Crystal	Case	Method	Remark	log10(k_f/s⁻¹) at 200 °C	log10(k_f/s⁻¹) at 300 °C	log10(k_f/s⁻¹) at 400 °C	log10 of the reverse reaction rate per site in s⁻¹ at unit coverages and 300 °C	log10 of the reaction probability per gas-surface collision at 300 °C
reaction Al(acac)(CH3)2* → Al(acac)(CH3)* + CH3* on Al-terminated θ-CuAl2(001)	acac: acetylacetonate	harmonic transition-state theory on rev-vdW-DF2	this method missed its lab check on barriers	7.5	8.3	8.9	6.2	0.0